DFT results

PBE+D3(BJ) run on orthorhombic GeF2 [Pnma], -0.75% biaxial strain in the (001) plane finished: energy relative to the unstrained cell = 0.288 meV/atom, mean in-plane stress, positive in tension = -0.328 GPa
GFN1-xTB (tight binding) run on h-BN, +2% uniaxial strain along [11-20] finished: energy relative to the unstrained cell = 8.569 meV/atom, uniaxial stress, positive in tension = 14.78 GPa
PET-OMat-S (machine-learned potential) run on CuAu-type CuInSe2, +1% uniaxial strain along [001] finished: energy relative to the unstrained cell = 0.282 meV/atom, uniaxial stress, positive in tension = 0.358 GPa
DFT-LDA run on anatase-type SnO2 [I41/amd], +3% uniaxial strain along [001], other dimensions held finished: energy relative to the unstrained cell = 7.116 meV/atom, uniaxial stress, positive in tension = 6.069 GPa
DFT-LDA run on ordered GeS0.5Se0.5, atomically thin sheet, +1.2% biaxial strain in its plane finished: energy relative to the unstrained cell = 2.459 meV/atom, mean in-plane stress, positive in tension = 0.821 N/m
EAM (force field) run on AgCu2Au [P3m1], +2.4% biaxial strain in the (10-10) plane finished: energy relative to the unstrained cell = 7.075 meV/atom, mean in-plane stress, positive in tension = 3.068 GPa
DFT (PBEsol) run on orthorhombic MgZn2O3 [Imm2], +1.8% shear strain between [001] and [100] finished: energy relative to the unstrained cell = 0.765 meV/atom, shear stress = 1.177 GPa
r2SCAN meta-GGA run on hexagonal CrSi2 [P6422], -1.5% biaxial strain in the (0001) plane finished: energy relative to the unstrained cell = 8.065 meV/atom, mean in-plane stress, positive in tension = -7.675 GPa